crystal  symmetry  method  E_f [eV atom⁻¹]
CdHgZn₃O₅  R3m, #160  DFT (PBEsol)  -1.10
Ge2H12Ga2N2  P21/c  r2SCAN+rVV10  -0.07
Nb₂SnS₆  C2/m, #12  rVV10  -0.90
Sr₂AgO₂Br  R-3m, #166  SCAN  -2.26